First-principles data

Calculations on La7BiO12 [R-3, rhombohedral] with r²SCAN+rVV10 yield a decomposition energy ΔEd (compound minus competing phases) of 51 meV/atom and a cohesive energy Ec of 6.72 eV atom⁻¹.
Calculations on Zn4Be12PoSe15 [Cm, monoclinic] with r²SCANh (remark: with spin-orbit coupling) yield a decomposition energy ΔEd (compound minus competing phases) of 62 meV/atom.